Calculated properties

Formula & Space group & Case & Method & Remark & Result \\
\hline
4H-SiC & P6_3mc & Nb-on-Si substitution, 4H polytype, +1 charge state, Si site with 4 C neighbors at 1.88–1.89 Å & DFT-r2SCAN & such values missed their lab check; the frozen core may make Si's shifts 10 to 20% too large & initial-state Si 2p binding-energy shift from the perfect crystal (mean over 9 atoms 3.1 Å from the defect's centre) 0.48 eV; initial-state Si 2p binding-energy shift from the perfect crystal (mean over 2 atoms 3.2 Å from the defect's centre) 0.49 eV \\
alpha-quartz SiO2 & P3221 & Mg on Si's site next to Mg on Si's site, charge -2 & DFT-r2SCAN & such values missed their lab check & initial-state Si 2p binding-energy shift from the perfect crystal (one atom 3.9 Å from the defect's centre) -2.32 eV; initial-state Si 2p binding-energy shift from the perfect crystal (one atom 4.7 Å from the defect's centre) -2.24 eV \\
c-Si & - & complex of a substitutional N atom and an O interstitial defect, q = +1 & DFT-r2SCAN & such values missed their lab check; one k-point can split like atoms by about 0.3 eV; the frozen core may make Si's shifts 10 to 20% too large & initial-state Si 2p binding-energy shift from the perfect crystal (mean over 2 atoms 3.8 Å from the defect's centre) 0.02 eV; initial-state Si 2p binding-energy shift from the perfect crystal (mean over 2 atoms 4.4 Å from the defect's centre) 0.35 eV; initial-state Si 2p binding-energy shift from the perfect crystal (one atom 4.6 Å from the defect's centre) 0.40 eV; initial-state Si 2p binding-energy shift from the perfect crystal (one atom 4.8 Å from the defect's centre) 0.11 eV \\